{"compound": "amorphous InGaZnO4 generated with a cooling rate of 3 K/ps", "system": "O vacancy (charge +1; the missing O was bonded to 1 In, 1 Ga and 1 Zn; nearest metals Ga at 1.9 Å, In at 2.1 Å, Zn at 2.2 Å, Ga at 3.6 Å and Ga at 3.7 Å)", "method": "HSE06 on r²SCAN geometries", "remark": "not checked against measurements; a learned potential made the glass; this form is never the stable one in HSE06", "rms width of the whole ESR spectrum from In, Ga and H hyperfine coupling [mT]": 105.0, "standard deviation σ of the entire In, Ga and H hyperfine pattern in ESR after removing the nucleus with the largest contribution [mT]": 31.6, "PR_spin (fraction of cell, ≈170 atoms)": 0.029}